Computed values

## cubic SnTe (100)/cubic KBr (100) heterojunction
r²SCAN+rVV10 with HSE06 band edges results
E$_v$(SnTe) - E$_v$(KBr): 3.22 eV
E$_c$(SnTe) - E$_c$(KBr): -2.04 eV

## film of hexagonal TaS$_2$ (0001) on rhombohedral Bi$_2$Se$_3$ (0001)
r²SCAN+rVV10 results
remark: this method failed a lab check: work of separation
work of separation (WoS): 0.300 J/m²

## hexagonal MoSe$_2$ (0001)/hexagonal MgTe (10$\bar{1}$0) heterojunction
r²SCAN+rVV10 with HSE06 band edges results
E$_v$(MoSe$_2$) - E$_v$(MgTe): 0.343 eV
E$_c$(MoSe$_2$) - E$_c$(MgTe): -1.37 eV

## film of orthorhombic ZnSiN$_2$ (100) on zircon-type CaCrO$_4$ (110)
r²SCAN+rVV10 results
work of separation (WoS): 1.13 J/m²
minimum interfacial distance: 1.70 angstrom
dipole-induced potential shift at the interface: 0.427 eV